Computed values

crystal; space group; case; theory; remark; surface energy [J/m²]
CO; Pnma; (210) surface; r²SCAN+rVV10; -; 0.0
KNdP4O12; P21; (110) surface; DFT (r2SCAN); may be polar; 0.8
Ag2HgGeTe4(102) surface; I-42m, No. 121; -; r²SCAN+D4; -; 0.3
La3Ni26; P-3m1; (10-10) surface; DFT (r2SCAN); -; 1.9
B34O9S28(0001) surface; P3, No. 143; -; r²SCAN+rVV10; -; 0.1
Nb10V14GaSn7H2(001) surface; Pmmm, No. 47; -; DFT (r2SCAN); -; 1.9
ZnSn2Sb2; C2/m; (31-1) surface; r²SCAN+rVV10; -; 0.7
Y2ScO3N(0001) surface; R3m, No. 160; -; DFT (r2SCAN); may be polar; 1.4